DFT results

At the HSE06 on r²SCAN+rVV10 geometries level, a freestanding (110)-oriented HfO₂ thin film 3 cation layers thick, cut from the ferroelectric orthorhombic Pca2_1 phase (bulk polarization along c, pristine surfaces) (remark: not checked against measurements; it may have no barrier to the lower form; only metastable; the k-mesh can miss a band edge) shows an ionisation energy (mean of both faces) of 5.81 eV, an electron affinity referenced to the mean vacuum level of the two surfaces of 1.73 eV and a calculated electronic band gap (counting any surface states) of 4.08 eV.